Calculated properties

crystal & case & functional & remark & result \\
\hline
gas-phase reaction Cu(triaz) → Cu + triaz & triaz: 1,3-diisopropyltriazenido & a collision-limit estimate on ωB97M(2)//PBE0-D3(BJ) & not checked against measurements & log10 of an upper bound on the high-pressure rate constant in s⁻¹ at 200 °C -13.7; log10 of an upper bound on the high-pressure rate constant in s⁻¹ at 300 °C -8.3; log10 of an upper bound on the high-pressure rate constant in s⁻¹ at 400 °C -4.5 \\
gas-phase reaction As(OSiMe3)3 → As(OSiMe3)2 + OSiMe3 & - & a collision-limit estimate on PBE0-D3(BJ) & not checked against measurements & log10 of an upper bound on the high-pressure rate constant in s⁻¹ at 200 °C -21.6; log10 of an upper bound on the high-pressure rate constant in s⁻¹ at 300 °C -14.2; log10 of an upper bound on the high-pressure rate constant in s⁻¹ at 400 °C -8.9 \\
gas-phase reaction SiCl3(NiPr2) → SiCl3 + NiPr2 & - & a collision-limit estimate on ωB97M(2)//PBE0-D3(BJ) & not checked against measurements & log10 of an upper bound on the high-pressure rate constant in s⁻¹ at 200 °C -24.6; log10 of an upper bound on the high-pressure rate constant in s⁻¹ at 300 °C -16.7; log10 of an upper bound on the high-pressure rate constant in s⁻¹ at 400 °C -11.2 \\
gas-phase reaction AgCl(NMe3) → AgCl + NMe3 & - & a collision-limit estimate on ωB97M(2)//PBE0-D3(BJ) & not checked against measurements & log10 of an upper bound on the high-pressure rate constant in s⁻¹ at 200 °C 2.5; log10 of an upper bound on the high-pressure rate constant in s⁻¹ at 300 °C 5.2; log10 of an upper bound on the high-pressure rate constant in s⁻¹ at 400 °C 7.0 \\
gas-phase reaction ScCl2Br → ScCl2 + Br & - & a collision-limit estimate on CCSD(T)//PBE0-D3(BJ) & not checked against measurements & log10 of an upper bound on the high-pressure rate constant in s⁻¹ at 200 °C -31.8; log10 of an upper bound on the high-pressure rate constant in s⁻¹ at 300 °C -23.3; log10 of an upper bound on the high-pressure rate constant in s⁻¹ at 400 °C -17.4 \\
gas-phase reaction Hf(OMe)3(OEt) → Hf(OMe)3 + OEt & - & a collision-limit estimate on CCSD(T)//PBE0-D3(BJ) & not checked against measurements & log10 of an upper bound on the high-pressure rate constant in s⁻¹ at 200 °C -34.0; log10 of an upper bound on the high-pressure rate constant in s⁻¹ at 300 °C -24.3; log10 of an upper bound on the high-pressure rate constant in s⁻¹ at 400 °C -17.4 \\
gas-phase reaction Mg(acac)2(NMe3) → Mg(acac)2 + NMe3 & acac: acetylacetonato & a collision-limit estimate on PBE0-D3(BJ) & not checked against measurements & log10 of an upper bound on the high-pressure rate constant in s⁻¹ at 200 °C 11.4; log10 of an upper bound on the high-pressure rate constant in s⁻¹ at 300 °C 12.6 \\
gas-phase reaction ReBr4 → ReBr3 + Br & - & a collision-limit estimate on CCSD(T)//PBE0-D3(BJ) & not checked against measurements; a ground state's spin is unsure & log10 of an upper bound on the high-pressure rate constant in s⁻¹ at 200 °C -10.4; log10 of an upper bound on the high-pressure rate constant in s⁻¹ at 300 °C -5.6; log10 of an upper bound on the high-pressure rate constant in s⁻¹ at 400 °C -2.2 \\
gas-phase reaction ScCp2(CF3) → ScCp2 + CF3 & - & a collision-limit estimate on CCSD(T)//PBE0-D3(BJ) & not checked against measurements & log10 of an upper bound on the high-pressure rate constant in s⁻¹ at 200 °C -18.2; log10 of an upper bound on the high-pressure rate constant in s⁻¹ at 300 °C -11.8; log10 of an upper bound on the high-pressure rate constant in s⁻¹ at 400 °C -7.2 \\
the gas-phase reaction Zn(nPr)Cl → ZnCl + nPr & - & a collision-limit estimate on ωB97M(2)//PBE0-D3(BJ) & not checked against measurements & log10 of an upper bound on the high-pressure rate constant in s⁻¹ at 200 °C -14.4; log10 of an upper bound on the high-pressure rate constant in s⁻¹ at 300 °C -8.7; log10 of an upper bound on the high-pressure rate constant in s⁻¹ at 400 °C -4.6 \\
gas-phase reaction CoBr → Co + Br & - & a collision-limit estimate on CCSD(T)//PBE0-D3(BJ) & not checked against measurements; a large T1 diagnostic & log10 of an upper bound on the high-pressure rate constant in s⁻¹ at 200 °C -14.7; log10 of an upper bound on the high-pressure rate constant in s⁻¹ at 300 °C -9.6; log10 of an upper bound on the high-pressure rate constant in s⁻¹ at 400 °C -5.9 \\
gas-phase reaction AgCl(thf) → AgCl + THF & thf: tetrahydrofuran & a collision-limit estimate on ωB97M-V//PBE0-D3(BJ) & not checked against measurements & log10 of an upper bound on the high-pressure rate constant in s⁻¹ at 200 °C 7.4; log10 of an upper bound on the high-pressure rate constant in s⁻¹ at 300 °C 9.1; log10 of an upper bound on the high-pressure rate constant in s⁻¹ at 400 °C 10.4 \\
the gas-phase reaction Ru(triaz)3 → Ru(triaz)2 + triaz & triaz: 1,3-diisopropyltriazenido & a collision-limit estimate on ωB97M(2)//PBE0-D3(BJ) & not checked against measurements & log10 of an upper bound on the high-pressure rate constant in s⁻¹ at 200 °C -14.5; log10 of an upper bound on the high-pressure rate constant in s⁻¹ at 300 °C -8.0; log10 of an upper bound on the high-pressure rate constant in s⁻¹ at 400 °C -3.4 \\
gas-phase reaction ZrF4(py) → ZrF4 + pyridine & py: pyridine & a collision-limit estimate on CCSD(T)//PBE0-D3(BJ) & not checked against measurements & log10 of an upper bound on the high-pressure rate constant in s⁻¹ at 200 °C 5.8; log10 of an upper bound on the high-pressure rate constant in s⁻¹ at 300 °C 7.8; log10 of an upper bound on the high-pressure rate constant in s⁻¹ at 400 °C 9.3 \\
gas-phase reaction Mn(dmamp)2 → Mn(dmamp) + dmamp & dmamp: 1-dimethylamino-2-methyl-2-propoxo & a collision-limit estimate on r2SCAN-D4//PBE0-D3(BJ) & not checked against measurements; the functionals disagree widely & log10 of an upper bound on the high-pressure rate constant in s⁻¹ at 200 °C -21.1; log10 of an upper bound on the high-pressure rate constant in s⁻¹ at 300 °C -13.6; log10 of an upper bound on the high-pressure rate constant in s⁻¹ at 400 °C -8.3 \\
gas-phase reaction GaHI2 → GaHI + I & - & a collision-limit estimate on ωB97M(2)//PBE0-D3(BJ) & not checked against measurements & log10 of an upper bound on the high-pressure rate constant in s⁻¹ at 200 °C -16.1; log10 of an upper bound on the high-pressure rate constant in s⁻¹ at 300 °C -10.4; log10 of an upper bound on the high-pressure rate constant in s⁻¹ at 400 °C -6.3 \\